Calculated properties

isolated neutral N–Ir atom pair, lowest-energy state found, with respect to the isolated atoms; scalar-relativistic LDA (remark: not checked against measurements); interatomic potential at 0.5 Å 806.9 eV; interatomic potential at 0.6 Å 441.1 eV; interatomic potential at 0.7 Å 241.3 eV
an isolated pair of neutral Mn and Br atoms, lowest electronic state found, relative to the separate atoms; scalar-relativistic PBE0 (remark: not checked against measurements); interatomic potential at 2 Å -2.116 eV
isolated neutral In–Pt atom pair, lowest-energy state found, with respect to the isolated atoms; scalar-relativistic PBE0 (remark: not checked against measurements; lacks spin-orbit coupling, which matters here); interatomic potential at 1.8 Å 5.511 eV; interatomic potential at 2 Å -0.304 eV; interatomic potential at 2.2 Å -2.458 eV
an isolated pair of neutral B and Si atoms, lowest electronic state found, relative to the separate atoms; scalar-relativistic ωB97M-V (remark: not checked against measurements); interatomic potential at 1.3 Å 4.329 eV; interatomic potential at 1.4 Å 1.361 eV; interatomic potential at 1.5 Å -0.688 eV; interatomic potential at 1.6 Å -2.097 eV
isolated neutral Cl–Mn atom pair, lowest-energy state found, with respect to the isolated atoms; scalar-relativistic MP2 (remark: not checked against measurements; less sure, as one determinant describes the pair poorly); interatomic potential at 1.5 Å 5.301 eV; interatomic potential at 1.6 Å 2.416 eV
isolated neutral Ge–Os atom pair, lowest-energy state found, with respect to the isolated atoms; scalar-relativistic MP2 (remark: not checked against measurements); interatomic potential at 0.9 Å 290.4 eV
isolated neutral He–Ir atom pair, lowest-energy state found, with respect to the isolated atoms; scalar-relativistic Hartree-Fock (remark: not checked against measurements); interatomic potential at 0.35 Å 696.3 eV; interatomic potential at 0.4 Å 491.7 eV; interatomic potential at 0.45 Å 353.3 eV; interatomic potential at 0.5 Å 257.7 eV
an isolated pair of neutral F and Os atoms, lowest electronic state found, relative to the separate atoms; scalar-relativistic r2SCAN (remark: not checked against measurements; lacks spin-orbit coupling, which matters here); interatomic potential at 0.8 Å 169.0 eV; interatomic potential at 0.9 Å 98.43 eV; interatomic potential at 1 Å 57.52 eV; interatomic potential at 1.1 Å 32.57 eV; interatomic potential at 1.2 Å 17.17 eV; interatomic potential at 1.3 Å 7.860 eV
an isolated pair of neutral Cl and Bi atoms, lowest electronic state found, relative to the separate atoms; scalar-relativistic PBE0 (remark: not checked against measurements); interatomic potential at 0.3 Å 8227.9 eV; interatomic potential at 0.35 Å 5563.7 eV; interatomic potential at 0.4 Å 3873.5 eV; interatomic potential at 0.45 Å 2763.5 eV; interatomic potential at 0.5 Å 2023.2 eV; interatomic potential at 0.6 Å 1161.8 eV
an isolated pair of neutral H and B atoms, lowest electronic state found, relative to the separate atoms; scalar-relativistic PBE0 (remark: not checked against measurements); interatomic potential at 0.25 Å 112.5 eV; interatomic potential at 0.3 Å 80.55 eV; interatomic potential at 0.35 Å 58.64 eV; interatomic potential at 0.4 Å 42.93 eV; interatomic potential at 0.45 Å 31.35 eV; interatomic potential at 0.5 Å 22.70 eV
isolated neutral Xe–Tl atom pair, lowest-energy state found, with respect to the isolated atoms; scalar-relativistic LDA (remark: not checked against measurements; lacks spin-orbit coupling, which matters here); interatomic potential at 1.2 Å 159.4 eV; interatomic potential at 1.3 Å 106.8 eV; interatomic potential at 1.4 Å 72.70 eV; interatomic potential at 1.5 Å 50.17 eV; interatomic potential at 1.6 Å 34.95 eV; interatomic potential at 1.8 Å 17.26 eV
isolated neutral Rb–Au atom pair, lowest-energy state found, with respect to the isolated atoms; scalar-relativistic CCSD(T) (remark: not checked against measurements); interatomic potential at 1.8 Å 7.133 eV; interatomic potential at 2 Å 2.139 eV; interatomic potential at 2.2 Å -0.334 eV; interatomic potential at 2.4 Å -1.615 eV